* PbSnSTe (space group P-1), neutral H interstitial, 32-atom cell: r²SCAN largest displacement of a host atom 0.448 Å